DFT results

formula & space group & system & theory & remark & result \\
\hline
La- and Ta-codoped o-ZrO$_2$ (Pca2₁), La at 12.5% and Ta at 12.5% of the cation sublattice & - & stress-free, one quasi-random Zr24La4Ta4O64 cell, single domain, axis 1 the long one and 3 along the polarization as counted from fluorite & DFT-r2SCAN & not checked against measurements; the polar phase is strongly distorted; functionals disagree widely & substrate-clamped piezoelectric response d33,f along c -9.56 pm/V \\
B2 RuAl & No. 221 & zirconium incorporated on the aluminum sublattice ($\mathrm{Zr_{Al}}$) & RPBE & not checked against measurements & diagonal component of the isotropic elastic dipole tensor, P$_{11}$ = P$_{22}$ = P$_{33}$ (positive for lattice expansion) 10.4 eV \\